Compound	Case	Theory	Remark	Ti 2p3/2 binding energy shift relative to the substrate peak [eV]
pristine TiN(100)	surface Ti atom (bonded to 5 N, and to I of the adsorbate; 0.1 Å below the adsorbate-free surface's top heavy atom) beside intact adsorbed EtI, coverage 0.86 per nm²	PBEsol ΔSCF on r2SCAN+rVV10 geometries	its lab check passed, but had no case like this	0.06